DFT results

Formula  Space group  System  Theory  Remark  Result
RuAl  Pm-3m  S trapped at a vacancy of Al, S next to 8 Ru and 6 Al  DFT (r2SCAN)  not checked against measurements; the lone vacancy reconstructs, with one Ru atom moved from its own site to a site of Al  vacancy trapping energy of interstitial sulfur neglecting zero-point energy (positive when trapping is favorable) 5.24 eV; vacancy trapping energy of interstitial sulfur with zero-point correction (positive when trapping is favorable) 5.29 eV
cobalt aluminide (CoAl)  Pm-3m, No. 221  V_Co–S complex, S adjacent to 8 Al and 6 Co  r2SCAN+rVV10 on rescaled r2SCAN geometries  not checked against measurements; run without spin, though r2SCAN would give the crystal moments; the small cell strains the interstitial, raising its energy  vacancy trapping energy of interstitial sulfur neglecting zero-point energy (positive when trapping is favorable) 3.75 eV; trapping energy of interstitial sulfur at the vacancy (positive if trapping is favourable, including r2SCAN zero-point energy) 3.80 eV
ruthenium monosilicide (RuSi)  Pm-3m, No. 221  V_Si–S complex, S adjacent to 8 Ru and 5 Si  RPBE on rescaled r2SCAN geometries  not checked against measurements; the small cell strains the interstitial, raising its energy  vacancy trapping energy of interstitial sulfur neglecting zero-point energy (positive when trapping is favorable) 4.23 eV; trapping energy of interstitial sulfur at the vacancy (positive if trapping is favourable, including r2SCAN zero-point energy) 4.26 eV
molybdenum (Mo)  Im-3m, No. 229  S–vacancy complex, S at a site neighboring 13 Mo  RPBE on rescaled r2SCAN geometries  not checked against measurements  vacancy trapping energy of interstitial sulfur neglecting zero-point energy (positive when trapping is favorable) 5.29 eV; trapping energy of interstitial sulfur at the vacancy (positive if trapping is favourable, including r2SCAN zero-point energy) 5.34 eV
tungsten (W)  Im-3m, No. 229  S–vacancy complex, S at a site neighboring 9 W  PBEsol on rescaled r2SCAN geometries  not checked against measurements  vacancy trapping energy of interstitial sulfur neglecting zero-point energy (positive when trapping is favorable) 7.04 eV; trapping energy of interstitial sulfur at the vacancy (positive if trapping is favourable, including r2SCAN zero-point energy) 7.09 eV
scandium trialuminide (Al3Sc)  Pm-3m, No. 221  V_Sc–S complex, S adjacent to 4 Al and 1 Sc  RPBE on rescaled r2SCAN geometries  not checked against measurements  vacancy trapping energy of interstitial sulfur neglecting zero-point energy (positive when trapping is favorable) 1.71 eV; trapping energy of interstitial sulfur at the vacancy (positive if trapping is favourable, including r2SCAN zero-point energy) 1.71 eV
titanium aluminide (TiAl)  P4/mmm, No. 123  V_Ti–S complex, S adjacent to 4 Ti and 8 Al  r2SCAN+rVV10 on rescaled r2SCAN geometries  not checked against measurements; run without spin, though r2SCAN would give the crystal moments  vacancy trapping energy of interstitial sulfur neglecting zero-point energy (positive when trapping is favorable) 2.30 eV; trapping energy of interstitial sulfur at the vacancy (positive if trapping is favourable, including r2SCAN zero-point energy) 2.34 eV
IrAl  Pm-3m, No. 221  V_Al–S complex, S adjacent to 6 Ir and 2 Al  RPBE on rescaled r2SCAN geometries  not checked against measurements; the real crystal is probably full of vacancies, unlike this ideal one; the small cell strains the interstitial, raising its energy  vacancy trapping energy of interstitial sulfur neglecting zero-point energy (positive when trapping is favorable) 3.01 eV; trapping energy of interstitial sulfur at the vacancy (positive if trapping is favourable, including r2SCAN zero-point energy) 3.04 eV